1. Cu6ZnIn [P-6m2]: r2SCAN meta-GGA heat of formation 0.0 eV atom⁻¹
2. Au6ZnAl [P-6m2]: r2SCAN meta-GGA intraband plasma frequency 7.36 eV, Fermi velocity vF (rms) 11.3 ×10⁵ m/s, ρλ 10.7 ×10⁻¹⁶ Ω m², lowest plasma frequency ωp 6.69 eV, ωp,max 8.55 eV, resistivity scaling figure of merit ρλ for the best axis 8.32 ×10⁻¹⁶ Ω m²
3. LaMg3Rh8 [R3m]: r2SCAN meta-GGA nearest-neighbour Rh–Rh distance 2.57 Å, nearest-neighbour bond length d(Mg–Rh) 2.90 Å, nearest-neighbour bond length d(La–Rh) 3.05 Å
4. La3IrGa3Si2 [P-62m]: r2SCAN meta-GGA bare intraband plasma frequency ħω_p 2.62 eV, lowest principal unscreened plasma frequency 2.29 eV, lowest-energy plasmon 13.87 eV, solar absorptance of an opaque sample 48 %, T_vis of a 10 nm film 17 %, spectral width of the indefinite-permittivity range 0.02 eV
5. La5Sc3 [Cmmm]: r2SCAN meta-GGA Bader volume averaged over La sites 34.8 Å³, Bader volume averaged over Sc sites 27.7 Å³
6. Ta2NiAu [P4mm]: r2SCAN meta-GGA calculated band gap with SOC 0.00 eV
7. RbAgTe [Pmma]: r²SCAN+rVV10 ⟨q_Bader⟩(Rb) 0.79 e, ⟨q_Bader⟩(Ag) -0.05 e, ⟨q_Bader⟩(Te) -0.74 e
8. GdYPt4Sn2 [P-6m2]: r2SCAN meta-GGA gadolinium electric field gradient (Vzz) -7.70 ×10²¹ V/m², EFG asymmetry parameter η at the Gd site 0.00, magnitude of e²qQ/h at the Gd site 237 MHz, Gd NQR frequency ν_NQR (highest line) 118 MHz, yttrium electric field gradient (Vzz) -3.95 ×10²¹ V/m², EFG asymmetry parameter η at the Y site 0.01
9. Nb3W2Mo2 [P-1]: r2SCAN meta-GGA number of electrons in occupied 4d states per Nb atom 4.2, occupied Nb 4d band center relative to the Fermi level -2.03 eV, number of electrons in occupied 5d states per W atom 4.9, occupied W 5d band center relative to the Fermi level -2.43 eV, number of electrons in occupied 4d states per Mo atom 5.2, occupied Mo 4d band center relative to the Fermi level -2.33 eV
10. ZrRuAs [Pnma]: r2SCAN meta-GGA number of electrons in occupied 4d states per Zr atom 3.1, occupied Zr 4d band center relative to the Fermi level -2.69 eV, number of electrons in occupied 4d states per Ru atom 7.3, occupied Ru 4d band center relative to the Fermi level -2.57 eV, number of electrons in occupied 4s states per As atom 1.4, occupied As 4s band center relative to the Fermi level -12.47 eV
11. MgPdGa2 [Cmcm]: r2SCAN meta-GGA rigidity modulus 28.3 GPa, E 77.0 GPa, Poisson ratio (ν) 0.36, density 6.63 g/cm^3, bulk modulus B 92.9 GPa, A^U 2.0
12. KRaBiO4 [I4mm]: r2SCAN meta-GGA ⟨q_Bader⟩(K) 0.85 e, ⟨q_Bader⟩(Ra) 1.63 e, ⟨q_Bader⟩(Bi) 2.55 e, ⟨q_Bader⟩(O) -1.26 e
13. Y4SnGeN [Cmcm]: r2SCAN meta-GGA ρλ along the worst axis 33.9 ×10⁻¹⁶ Ω m², spin polarization of the current 8 %
14. CaLaGe2 [Amm2]: r2SCAN meta-GGA interband ε2 at 3 eV 18, interband ε2 at 5 eV 7.5
15. TbAl2Si2 [P-3m1]: r2SCAN meta-GGA ⟨q_Bader⟩(Tb) 1.51 e, ⟨q_Bader⟩(Al) 1.82 e, ⟨q_Bader⟩(Si) -2.57 e
16. Rb3PrO3 [Imma]: r2SCAN meta-GGA volume 24 Å³/atom